Computed values

## amorphous oxide with a metal composition of In:Ga:Zn = 1:3:6, Zn atom (neighbours O at 1.94, 1.97 and 2.05 Å; H at 1.62 Å; nearest metal Ga at 3.10 Å; 1.62 Å from the defect) at an O vacancy with one H 3.6 Å away (charge -1; as H on metal; the missing O was bonded to 4 Zn; the metals nearest to the vacant site are Zn at 1.6 Å, In at 1.6 Å, Zn at 1.9 Å, Zn at 3.3 Å and Zn at 3.5 Å)
HSE06 on r²SCAN geometries results
remark: such values missed their lab check; a learned potential made the glass; metals trap two of the electrons, and in HSE06 such forms are almost never as stable as charge +1
⁶⁷Zn quadrupole coupling C_Q (eQV_zz/h): 11.2 MHz
η (EFG): 0.13

## amorphous gallium-zinc oxide (1:2 Ga:Zn), Zn atom (bonded to 4 O at 1.91 to 2.06 Å) (the 2nd highest in coupling of 3 such), pristine, quenched model 4
r²SCAN with semicore states results
remark: such values missed their lab check; a learned potential made the glass
⁶⁷Zn quadrupole coupling C_Q (eQV_zz/h): -14.4 MHz

## amorphous gallium-zinc oxide (1:5 Ga:Zn), Zn atom (bonded to 4 O; 3.03 Å from the defect) at interstitial H (charge +1; as a hydroxyl; nearest metals Zn at 2.5 Å, Zn at 2.5 Å, Zn at 2.6 Å, Zn at 2.8 Å and Zn at 2.9 Å)
LAK on r²SCAN geometries results
remark: such values missed their lab check; a learned potential made the glass; includes a lasting rearrangement of the glass
⁶⁷Zn quadrupole coupling C_Q (eQV_zz/h): 27.7 MHz

## amorphous oxide with a metal composition of In:Ga:Zn = 1:2:1, Zn atom (bonded to 4 O at 1.91 to 2.18 Å), pristine, quenched model 8
r²SCAN with semicore states results
remark: such values missed their lab check; a learned potential made the glass
⁶⁷Zn quadrupole coupling C_Q (eQV_zz/h): 32.9 MHz

## amorphous indium-zinc oxide (1:3 In:Zn), Zn atom (bonded to 4 O; 3.62 Å from the defect) at an O vacancy (charge 0; the missing O was bonded to 2 In and 2 Zn; nearest metals In at 1.5 Å, In at 2.0 Å, Zn at 2.5 Å, Zn at 2.9 Å and Zn at 3.0 Å)
HSE06 on r²SCAN geometries results
remark: such values missed their lab check; a learned potential made the glass; includes a lasting rearrangement of the glass
⁶⁷Zn quadrupole coupling C_Q (eQV_zz/h): -11.5 MHz

## amorphous gallium-zinc oxide (1:1 Ga:Zn), Zn atom (bonded to 4 O; 3.45 Å from the defect) at an O vacancy holding one H (charge +1; as H on metal; the missing O was bonded to 2 Ga and 1 Zn; nearest metals Ga at 1.8 Å, Ga at 2.7 Å, Zn at 3.0 Å, Zn at 3.5 Å and Ga at 3.6 Å)
HSE06 on r²SCAN geometries results
remark: such values missed their lab check; a learned potential made the glass
⁶⁷Zn quadrupole coupling C_Q (eQV_zz/h): 16.9 MHz

## amorphous indium-zinc oxide (1:5 In:Zn), Zn atom (bonded to 4 O; 2.52 Å from the defect) at interstitial H (charge -1; as H on metal; nearest metals Zn at 1.6 Å, Zn at 1.7 Å, Zn at 2.4 Å, Zn at 2.5 Å and In at 3.1 Å)
LAK on r²SCAN geometries results
remark: such values missed their lab check; a learned potential made the glass; usually not the lowest form at this charge
⁶⁷Zn quadrupole coupling C_Q (eQV_zz/h): 25.9 MHz

## amorphous In-Ga-Zn oxide (In:Ga:Zn = 1:1:4), Zn atom (bonded to 3 O; to 4 O without the defect; 1.74 Å from the defect) at an O vacancy (charge 0; the missing O was bonded to 1 In, 1 Ga and 2 Zn; nearest metals Ga at 1.6 Å, Zn at 1.7 Å, In at 2.1 Å, Zn at 2.6 Å and Ga at 3.3 Å)
r2SCAN results
remark: such values missed their lab check; a learned potential made the glass
⁶⁷Zn quadrupole coupling C_Q (eQV_zz/h): -13.1 MHz
η (EFG): 0.11

## amorphous indium-zinc oxide (1:2 In:Zn), Zn atom (bonded to 4 O; 3.97 Å from the defect) at an O vacancy with one H 2.6 Å away (charge -1; as H on metal; the missing O was bonded to 2 In and 1 Zn; the metals nearest to the vacant site are Zn at 1.7 Å, In at 1.7 Å, In at 1.9 Å, In at 3.2 Å and Zn at 3.7 Å)
r2SCAN results
remark: such values missed their lab check; a learned potential made the glass; metals trap two of the electrons, and in HSE06 such forms are almost never as stable as charge +1
⁶⁷Zn quadrupole coupling C_Q (eQV_zz/h): 16.9 MHz
η (EFG): 0.65